We ran ωB97X-D3(BJ) on gaseous InH2(CH3) and found that its dipole moment is 0.74 D.